At the PBE+SOC level, Nb6PtAu (space group Pm-3, No. 200) shows a calculated bandgap of 0.00 eV.

According to rev-vdW-DF2, AgCu3Ru2S6 (space group C2/m, No. 12) has a DOS near E_F (about ±0.4 eV) of 0.728 states/eV per atom.

At the PET-OMat-S+D3(BJ) (machine-learned potential) level, Ge3Si3N8 (space group P-6, No. 174) shows a min. optical phonon freq. at Γ (imag. as negative) of 133.3 1/cm.

According to PET-OMat-S (machine-learned potential), ZnGa6SiN8 (space group P-42m, No. 111) has an E_f of -0.55 eV atom⁻¹.

At the PBE level, CdZn2Se3 (space group P3m1, No. 156) (P3m1 order with 17% unlike pairs) shows an average volume per atom of 25.6 Å^3/atom.

According to PBE+U, EuAg4In8 (space group Fmmm, No. 69) has a lattice parameter along the a axis of 5.925 Å, a lattice parameter b of 14.40 Å and a lattice constant c of 14.52 Å.

According to PBEsol, K4PtNi (space group R-3m, No. 166) (+2% uniaxial strain along [1-100]) has a lattice constant c of 26.13 Å, a volumetric mass density of 3.137 g cm⁻³, an average distance from each atom to its closest neighbor of 3.227 Å, a minimum first-shell coordination distance d_min of Ni of 3.291 Å, a maximum distance from Ni to its first-shell neighbors of 3.350 Å and an average transverse strain of -0.644 %.

According to PBE+D3(BJ), SnPtSe4 (space group P-3m1) (+0.5% uniaxial strain along [11-20]) has an average volume per atom of 22.5 Å^3/atom.

According to PBEsol, In2GaP3 (space group Imm2, No. 44) (-0.8% uniaxial strain along [001]) has a strain energy of 0.333 meV atom⁻¹ and a uniaxial stress (tension positive) of -0.537 GPa.

At the r2SCAN level, WMoGe2Si2 (space group Cm, No. 8) (-1.2% biaxial strain in the (010) plane) shows a maximum distance from Si to its first-shell neighbors of 2.695 Å and a strain perpendicular to the (010) plane of 0.625 %.

According to SevenNet-0 (machine-learned potential), Sr2RuSnO6 (space group P4/mmm) (remark: without LO-TO splitting) has a maximum zone-center phonon frequency (no LO-TO splitting) of 709 1/cm.

At the HSE06 level, SnGeSi2O8 (space group Immm, No. 71) shows a calculated bandgap of 4.53 eV.